DFT results

With PBEsol, we obtain for tetragonal Fe2WCSn (space group P4/mmm) (-1% biaxial strain parallel to (001)) an a of 3.889 Å, a c-axis length of 4.117 Å, a density of 11.37 g/cm³, an average nearest-neighbor distance of 2.128 Å, a shortest bond length from C to its first coordination sphere of 1.944 Å and a longest C–X distance (X = first-shell neighbor) of 2.059 Å.
Calculations on monoclinic indium selenobromide (space group P21/m) with PBEsol+D3(BJ) yield an effective mass of electrons of 0.17 m_e.
With PBEsol, we obtain for SbAlPAs (space group I41md) an average volume per atom of 20 Å³ per atom.
With optPBE-vdW, we obtain for tetragonal Rb2SCl4Br2 (space group I4/mmm) an effective mass of electrons of 0.55 m_e.
Calculations on orthorhombic Co2Ni3Si10 (space group Immm) (+2.4% biaxial strain parallel to (001)) with r2SCAN yield a longest Si–X distance (X = first-shell neighbor) of 2.800 Å and an out-of-plane strain ε⊥ for the (001) orientation of -1.661 %.
With LAK, we obtain for rhombohedral TaNb5P6 (space group R3) (remark: doubtful: it includes the strain energy of another functional's geometry) a ΔHf of -0.2 eV atom⁻¹.
With r2SCAN, we obtain for tetragonal NbRu2Ni (space group P4/mmm) (-2.4% biaxial strain parallel to (100)) a density of electronic states g(E) within roughly 0.2 eV on either side of the Fermi level of 0.776 states/eV per atom, a Fermi velocity averaged over the Fermi surface of 4.526 10⁵ m/s, an energy relative to the unstrained structure of 22.73 meV per atom and an average in-plane stress (tensile positive) of -11.20 GPa.
Calculations on DyCsSe2 (space group R-3m) (on the lattice of DyTlSe2) with HSE06 (remark: doubtful: the run may have ended in a false, metastable or unconverged electronic or spin state) yield a theoretical bandgap of 0.0 eV.